First-principles data

Formula; Space group; Case; Functional; Remark; Result
monoclinic Zr4ZnIn; C2/m; (100) facet, 14.6 Å film; vdW-DF-C09; doubtful: it includes the strain energy of another functional's geometry; surface energy 2.5 J/m2
triclinic ordered Sn0.5Si2.5Ge2C; P1; point defect Sn(Si)^0 (site 5 of 5), 24-atom cell, from the pure elements; GGA-PBEsol; doubtful: the cells may differ in a second way, such as a distortion that only some of them made, so their differences needn't come from the stated change; formation energy 0.5 eV
orthorhombic SiAs2; Pbam; point defect In(Si) (site 1 of 2), 1 in 16; rVV10; -; substitution energy 0.8 eV
tetragonal MgLa2Y; P4mm; point defect La(Mg)^0, 32-atom cell; GGA-PBEsol; -; density of states within about 0.4 eV of the Fermi level 1.298 states/eV per atom
trigonal Sr2TeI2; P-3m1; point defect Sb(Te), 1 in 7; HSE06+D3(BJ); doubtful: it includes the strain energy of another functional's geometry; substitution energy 2.9 eV
monoclinic Y2OBr2; C2/m; sheet, 2 layers; r2SCAN+D3(BJ); -; ionization potential 4.3 eV
rhombohedral RbKSrCr2O8; R3m; -; r²SCAN; -; volume 15 Å³/atom
monoclinic ordered MoVS2.5Se1.5; Pm; point defect Va(V)^0 (next to 1 S and 5 Se), 24-atom cell, from the pure elements; HSE06+D3(BJ); doubtful: it includes the strain energy of another functional's geometry; formation energy 4.7 eV
Ni2B; Pnma; (001) surface, 6.2 Å film; r²SCAN; -; "mean distance to the nearest neighbour 2.012 Å; distance between the film's outermost nuclei 4.990 Å; shortest distance between two atoms 1.992 Å"
monoclinic InBiS2; C2/m; (010) facet, 3.7 Å film; SevenNet-l3i5 (machine-learned potential); -; surface energy 0.2 J/m2
orthorhombic Fe3B; -; -; SCAN+rVV10; -; magnetic moment 1.8 μB/atom
trigonal Zr2CuZn6; P-3m1; -; r²SCAN; -; "lattice constant a 5.424 Å; lattice constant c 5.526 Å; density 7.528 g/cm³; mean distance to the nearest neighbour 2.546 Å; shortest distance between two atoms 2.442 Å"
tetragonal Zr3Zn4Se; I4/mcm; point defect S(Se), 1 in 4; HSE; -; density of states within about 0.4 eV of the Fermi level 0.407 states/eV per atom
tetragonal MgHf2Ni9; P4/mmm; point defect Ti(Hf), 1 in 8; SCAN+rVV10; -; "density of states within about 0.4 eV of the Fermi level 0.573 states/eV per atom; spin polarisation near the Fermi level -36.99 %; net spin moment of the cell 5.098 μB; largest spin moment on one atom 0.543 μB"
cubic Sc6Si2C; Fm-3m; -; GGA-PBEsol; -; lowest optical phonon at the zone centre (negative if imaginary) 95.07 cm⁻¹
tetragonal MgAg2Sn; P4/mmm; point defect Sn(Ag)^0, 32-atom cell, from the pure elements; optB88-vdW; doubtful: it includes the strain energy of another functional's geometry; formation energy 0.8 eV
Na2NiSe2; Cmc21; -; r²SCAN; -; "shear modulus (Hill average) 16.78 GPa; Young's modulus (Hill average) 44.01 GPa; highest zone-centre vibration of the computed cell 286.4 cm⁻¹; Poisson's ratio (Hill average) 0.311; longitudinal speed of sound in a polycrystal 3.861 km/s; transverse speed of sound in a polycrystal 2.022 km/s"
monoclinic ordered Ge0.4Si0.6; C2/c; -; PET-MAD-S 1.6 (machine-learned potential); -; volume 21 Å³/atom
rhombohedral HoOF; R-3m; -; MACE-MPA-0+D3(BJ) (machine-learned potential); -; volume 13 Å³/atom
Nb8Pd; I4/mmm; neutral Nb vacancy (14-fold site), 27-atom cell, Pd-rich; r²SCAN; -; formation energy 3.0 eV
cubic ZrV2O7; Pa-3; point defect Br(O) (next to 1 V), 1 in 28; GGA-PBEsol; -; substitution energy 2.8 eV
LaPdGeP; P4/nmm; -; r²SCAN; -; density of states within about 0.4 eV of the Fermi level 0.457 states/eV per atom
Fr4ZnP2; R-3m; neutral Zn vacancy, 28-atom cell, from the pure elements; GGA-PBEsol; -; formation energy 2.7 eV
tetragonal Ta3W2Mo; P4/mmm; (110) facet, 4.5 Å film; r²SCAN; -; work function 4.7 eV
hexagonal YGaO3; P63cm; point defect Ti(Y) (site 1 of 2), 1 in 6; HSE; -; "calculated widest gap near the Fermi level 3.021 eV; calculated gap between filled and empty levels 1.685 eV; net spin moment of the cell 1 μB; largest spin moment on one atom 0.896 μB"
tetragonal U2Ru2Sn; P4/mbm; (100) facet, 3.7 Å film; mBEEF; doubtful: it includes the strain energy of another functional's geometry; surface energy 1.7 J/m2
ScCu5Ga6Si; Cm; close pair; BLYP; doubtful: it includes the strain energy of another functional's geometry; interaction energy of the pair (negative for attraction) 0.084 eV
orthorhombic KCaClBr2; Cmcm; (110) facet, 12.1 Å film; r²SCAN; -; surface energy 0.3 J/m2
rhombohedral LiVSe2; R3m; (11-20) facet, 6.7 Å film; r²SCAN; -; surface energy 0.8 J/m2
monoclinic In2Ga3AlSb6; Pm; point defect Sb(i)^0, 24-atom cell; r²SCAN; -; calculated gap between filled and empty levels 0.000 eV
monoclinic La5YSb6; C2/m; point defect Sb(i)^0, 36-atom cell, from the pure elements; r²SCAN; -; formation energy 2.6 eV
orthorhombic BeCdSe2; Pna21; (100) facet, 6.7 Å film; GGA-PBEsol; -; electron affinity 3.8 eV